First-principles data

Crystal & Symmetry & System & Functional & Lowest optical phonon at the zone centre (negative if imaginary) [cm⁻¹] \\
\hline
Mg$_5$Se$_2$Te$_3$ & I$\bar{4}$m2, #119 & - & vdW-DF-C09 & 36.05 \\
BaSi2 & P4332 & - & vdW-DF-C09 & 56.70 \\
Hf$_2$MnFeRu$_4$ & I4/mmm, #139 & - & r²SCAN & 93.40 \\
MoPt & P4/mmm, #123 & - & optB88-vdW & 125.0 \\
Cs$_2$Na$_2$OAt$_2$ & I4/mmm, #139 & - & PET-MAD-S 1.6+D3(BJ) (machine-learned potential) & -75.22 \\
In4PAs2Sb & P-4m2 & - & GGA-PBEsol & 36.51 \\
SnS$_2$ & R$\bar{3}$m, #166 & - & r2SCAN+D3(BJ) & 22.92 \\
Sc2Te3 & C2/c & at 4 GPa & GGA-PBEsol & 43.01 \\